Simulation summary

Q: What does r²SCAN+rVV10 give for FrGdZnTe<sub>3</sub> (space group Cmcm)?
A: The net magnetization is 0.0 μ_B/atom.